orthorhombic RuNbO₄ (space group Cmmm), +2% (001) biaxial strain / PW91 / computed E_gap 0.00 eV
monoclinic ordered W₀.₇₅Mo₀.₂₅STe (space group Pm), +3% [010] uniaxial strain / r2SCAN+rVV10 / computed E_gap 0.00 eV
alpha-MgCl₂ (space group R3̄m), at 4 GPa / PBE+D3(BJ) / computed E_gap 5.77 eV [measured: MgCl2 (R-3m) at ambient pressure: band gap 9.2 eV]
La2ScAlO6 (space group P4/mmm), at 3 GPa / DFT-PBEsol / computed E_gap 2.85 eV